Calculations on the band of the antisymmetric N-H stretch of weakly hydrogen-bonded NH2 bonded to Si (one mode per cell) at the reacting site after the step N-H* + SiMe2(NMe2)2 → N-SiMe(NMe2)2* + CH4 on NH2/NH-terminated β-Si3N4(0001) (6.0 NH2 nm⁻², 6.0 NH nm⁻²) (1.5 nm² surface cell) with r2SCAN+rVV10 (remark: such values missed their lab check in r2SCAN+rVV10; the product may have lower forms; rough for a hydrogen-bonded group) yield a Morse-estimated fundamental ν01 of 3422 cm-1.